Formula & Space group & Method & Theoretical largest energy gap near the Fermi level [eV] & Theoretical highest occupied to lowest unoccupied eigenvalue gap [eV] \\
\hline
MnSbSe2I & C2/m, #12 & r²SCAN & 0.952 & 0.952 \\